Computed values

When an O vacancy with added S near the interface of amorphous Al2O3 on β-Ga2O3(-201) (1.1 Å from interface 1 on the β-Ga2O3 side) is calculated with TASK (remark: one site in one model; shallow levels aren't counted), the favored defect charge state with the Fermi level at E_V of β-Ga2O3 is 2 e and the favoured charge state q at E_F = E_CBM of β-Ga2O3 is 0.00 e.